DFT results

Y2SbO5 in P-1
functional: r²SCAN+rVV10
calculated direct gap E_g^dir: 2.47 eV

(100) O4V3 surface in No. 13
functional: r²SCAN
remark: may be polar
surface energy σ: 1.6 J m⁻²

Ca4O5Sn in No. 164
functional: r²SCAN
formation enthalpy: -2.7 eV per atom

Mn7As3 in P4/nmm
functional: r²SCAN+rVV10
net spin moment: 0.3 μ_B/atom

N6Ti3W in No. 147
functional: r²SCAN
volume per atom: 13 Å^3/atom

B1 MnO
functional: r²SCAN+U
energy gain ΔE of the lowest spin order identified, collinear or noncollinear, vs. the candidate's own order: 0.0 meV per magnetic atom
noncollinear stabilization energy with the crystal structure held fixed: 0.0 meV per magnetic atom
noncollinear stabilization energy relative to the most stable collinear configuration: 0.0 meV per magnetic atom
noncoplanar stabilization energy relative to the most stable coplanar or collinear spin configuration: 0.0 meV per magnetic atom
ΔE = E(FM) − E(lowest order, noncollinear included): 71 meV per magnetic atom
magnetization allowing for noncollinear spins: 0.00 T

Cu4S6Ti3 in No. 11
functional: r²SCAN
volume per atom: 16 Å^3/atom

Ca3Pb2Po6Sn2SrTe2 in No. 69
functional: r²SCAN+rVV10
bulk elastic modulus: 41 GPa